GGA-PBEsol run on orthorhombic Rb2PdO2(010) slab [Cmc21], thickness t = 22.3 Å finished: theoretical smallest direct gap = 0.506 eV
r²SCAN run on InGaS2 [P21/m], (100) surface, 12.7 Å film finished: theoretical smallest direct gap = 1.664 eV